Sc2SnGeSb2Te8 (space group Pm) was studied in HSE06 (remark: doubtful: it includes the strain energy of another functional's geometry), where its ScSnSbTe4–ScGeSbTe4 mixing energy (R3m endmembers as reference) equals 2.893 meV per atom.